Simulation summary

According to r²SCAN + Landauer transport, the bcc Mo Σ3 (111)[11̄0] symmetric tilt GB with C at the boundary (interstitial solute, areal density 2.91 nm⁻²) (remark: this method missed its lab check on pure metals' clean boundaries; may not be converged) has an additional specific resistance due to the solute of 0.065 fΩ m², a RA of 0.852 fΩ m², a ⟨R⟩, average electron reflection probability of 50.7 % and a G/A (Landauer) of 0.5958 ×10¹⁵ S/m².
According to r²SCAN + Landauer transport, the sulfur impurity at a Σ13 (431)/[1̄11] symmetric tilt grain boundary in face-centered cubic copper (occupying Cu lattice sites, 1.02 solutes per nm²) (remark: this method missed its lab check on pure metals' clean boundaries; may not be converged) has an additional specific resistance due to the solute of 0.136 fΩ m², a RA of 0.278 fΩ m², a ⟨R⟩, average electron reflection probability of 24.3 % and a G/A (Landauer) of 0.8755 ×10¹⁵ S/m².
According to PBEsol + Landauer transport, B solutes at the symmetric Σ11 (113)[11̄0] tilt boundary in fcc Rh (interstitial solute, areal density 1.19 nm⁻²) (remark: the same calculation in r2SCAN missed its lab check on pure metals' clean boundaries; may not be converged) has an additional specific resistance due to the solute of 0.010 fΩ m², a RA of 0.211 fΩ m², a ⟨R⟩, average electron reflection probability of 33.2 % and a G/A (Landauer) of 1.570 ×10¹⁵ S/m².
According to PBEsol + Landauer transport, P at the Σ9 (221)[11̄0] symmetric tilt grain boundary in fcc Ir (interstitial solute, areal density 1.13 nm⁻²) (remark: the same calculation in r2SCAN missed its lab check on pure metals' clean boundaries; may not be converged) has an additional specific resistance due to the solute of 0.031 fΩ m², a RA of 0.641 fΩ m², a ⟨R⟩, average electron reflection probability of 55.9 % and a G/A (Landauer) of 0.8715 ×10¹⁵ S/m².
According to LAK + Landauer transport, Cu at the [0001]-tilt Σ7 (213̄0) symmetric grain boundary in hcp Ru (occupying Ru lattice sites, 1.64 solutes per nm²) (remark: the same calculation in r2SCAN missed its lab check on pure metals' clean boundaries; may not be converged) has an additional specific resistance due to the solute of 0.042 fΩ m², a RA of 0.620 fΩ m², a ⟨R⟩, average electron reflection probability of 47.7 % and a G/A (Landauer) of 0.7687 ×10¹⁵ S/m².
At the r²SCAN + Landauer transport level, interstitial C at the asymmetric 52.2° grain boundary (3 -4 0)/(2 -11 10) (Σ75) in CsCl-type NiAl (site ranked 3 of 108 from the most stable by a learned potential, 0.81 solute atoms per nm²) (remark: this method missed its lab check on pure metals' clean boundaries; may depend on the cell's size; may not be converged) shows an additional specific resistance due to the solute of 0.021 fΩ m², a RA of 0.743 fΩ m², a mean electron reflection probability for incidence from the (3 4̄ 0) grain of 43.1 %, a mean electron reflection probability for incidence from the (2 1̄1 10) grain of 43.6 % and a G/A (Landauer) of 0.5835 ×10¹⁵ S/m².
At the PBEsol + Landauer transport level, RuAl (CsCl prototype) with Ru replaced by Al at the asymmetric Σ27 (1 4̄ 1)//(1̄1 4̄ 5) 35.4° grain boundary (most stable configuration found, antisite areal density 1.77 nm⁻²) (remark: the same calculation in r2SCAN missed its lab check on pure metals' clean boundaries; includes any change in the boundary's own structure) shows an additional specific resistance due to the solute of -0.047 fΩ m².